Calculated properties

Within HSEsol, BaSrAg2P2 (Pmma) is found to have a calculated band gap of 0.6 eV.
Within r2SCAN+D3, beta-zirconium(II) iodide is found to have a calculated band gap of 0.3 eV. Experiment gives it a band gap of 0.1 eV (β (WTe2 type), approximate, electrical).